Calculated properties

BiAcTl2S4 (P2/m, no. 10) by r2SCAN+rVV10 => mean atomic volume 29 A^3/atom
Rh5TiZr4 (P4/mmm, no. 123) by r2SCAN => ρλ along the worst axis 10.5 ×10⁻¹⁶ Ω m²
Ag2Eu3 (P4/mbm, no. 127) by r2SCAN => ρλ along the worst axis 31.3 ×10⁻¹⁶ Ω m², transport spin polarization Pt -25 %
In3NpCl7 (Cm) by HSE06 => theoretical direct gap Eg^dir 1.61 eV
RhNa2K3F9 (C2/m, no. 12) by r2SCAN => hole mass along the a-axis 2.7 m_0, hole effective mass along b 6.8 m_0
SrZnCr(PO4)2 (P-1) by r2SCAN+U => magnitude of the Zn quadrupole coupling constant 19.2 MHz, Zn NQR frequency ν_NQR (highest line) 5.67 MHz, electric field gradient Vzz at Cr -2.60 ×10²¹ V/m², chromium electric field gradient (EFG) asymmetry parameter 0.99, magnitude of the Cr quadrupole coupling constant 9.43 MHz, Cr NQR frequency ν_NQR (highest line) 5.44 MHz
LiICl6 (C2/m, no. 12) by r2SCAN shifted to the HSE06 gap + spin-orbit coupling => direct absorption edge (α = 1 μm⁻¹) 2.78 eV, theoretical absorption threshold measured from the band-gap energy 0.19 eV, direct absorption edge (α = 10 μm⁻¹) 2.82 eV, direct optical absorption coefficient α at λ = 589 nm 0.00 per μm, photovoltaic efficiency limit of a 0.5 μm film from direct optical transitions 6.8 %
KRuBr6 (F-43m) by r2SCAN+rVV10 => average QTAIM atomic volume of K 22.2 Å3, average QTAIM atomic volume of Ru 13.5 Å3, average QTAIM atomic volume of Br 35.3 Å3
C8H10CdK2N2 (C2/c, no. 15) by r2SCAN+rVV10 => valence-band separation Ev1 − Ev2 0.12 eV
Sr4SiAs4 (P-43n, no. 218) by HSE06 => theoretical energy band gap 1.7 eV
SnGaO2F (P4mm, no. 99) by r2SCAN => average net Bader charge per Ga atom 2.03 e, average net Bader charge per Sn atom 1.47 e, average net Bader charge per O atom -1.34 e, average net Bader charge per F atom -0.82 e
IrCuCa2N2 (Pmmm, no. 47) by r2SCAN => electric field gradient Vzz at Ca 3.35 ×10²¹ V/m², calcium electric field gradient (EFG) asymmetry parameter 0.08, magnitude of the Ca quadrupole coupling constant 3.31 MHz, Ca NQR frequency ν_NQR (highest line) 0.708 MHz, electric field gradient Vzz at Cu -9.55 ×10²¹ V/m², copper electric field gradient (EFG) asymmetry parameter 0.52
SnFe3Hf2 (P63/mmc, no. 194) by r2SCAN => second-order elastic constant C11 249 GPa, second-order elastic constant C12 47.1 GPa, second-order elastic constant C13 87.8 GPa, second-order elastic constant C33 259 GPa, second-order elastic constant C44 52.1 GPa
Al3CuNi2Sc3 (P-62m, no. 189) by r2SCAN => absorptive part of the interband relative permittivity at 3 eV 14, absorptive part of the interband relative permittivity at 5 eV 8.2
Tl2TeI6 (P21/c, no. 14) by r2SCAN+rVV10 => distance to the convex hull 0.0 meV/atom, cohesive energy per atom 2.20 eV atom⁻¹, mass density 5.98 g cm⁻³, ΔHf (incl. SOC) -0.380 eV atom⁻¹
GaIrCu2 (F-43m, no. 216) by r2SCAN => smallest copper–copper separation d_min 2.56 Å, minimum Cu–Ga interatomic distance 2.56 Å, minimum Cu–Ir interatomic distance 2.56 Å